First-principles data

Task: estimate the r²SCAN result for Zn substituting for Cu in NaCuHf2Se5 (space group P21/m) (1 in 4).
Answer: energy of substitution 0.2 eV